First-principles data

With r2SCAN, we obtain for Ga substituting for Mg in Ag₄Al₃Ca₂Mg (P-4m2) (substituted fraction x = 1/4) an a-axis lattice constant of 4.384 Å, a c lattice constant of 11.02 Å, an average of the 4 shortest interatomic distances from the doping site of 2.622 Å and a change in average atomic volume of -0.856 %. With r2SCAN, we obtain for Si substituting for Al (site 2 of 2) in Al₃InN₆Sc₂ (P-3m1) (substituted fraction x = 1/12) an a-axis lattice constant of 3.037 Å, a c lattice constant of 14.96 Å, an average of the 6 shortest interatomic distances from the doping site of 2.006 Å and a change in average atomic volume of -0.615 %.